DFT results

## AlRu3Ni4 (#47), biaxially strained by +0.75% in the (001) plane
DFT-PBEsol results
near-Fermi-level density of states (DOS, window half-width ≈ 0.2 eV): 1.177 states/eV per atom
strain energy per atom: 1.292 meV atom⁻¹
mean in-plane stress σ_∥ (positive = tensile): 2.277 GPa

## NbHf3C2N2 (#166)
DFT-PBEsol results
remark: doubtful: the k-mesh, or the interpolation on it, may be too coarse
near-Fermi-level density of states (DOS, window half-width ≈ 0.2 eV): 0.282 states/eV per atom

## Au5Cr3 (#65), biaxially strained by -1.5% in the (001) plane
DFT (r2SCAN) results
remark: not the ground state
near-Fermi-level density of states (DOS, window half-width ≈ 0.2 eV): 0.460 states/eV per atom
spin polarization near the Fermi level: 28.82 %
largest local magnetic moment (spin contribution): 3.908 Bohr magnetons

## zeta′-SnAu5, biaxially strained by +1.5% in the (0001) plane
DFT (r2SCAN) results
remark: doubtful: the k-mesh, or the interpolation on it, may be too coarse
near-Fermi-level density of states (DOS, window half-width ≈ 0.2 eV): 0.293 states/eV per atom
strain energy per atom: 3.310 meV atom⁻¹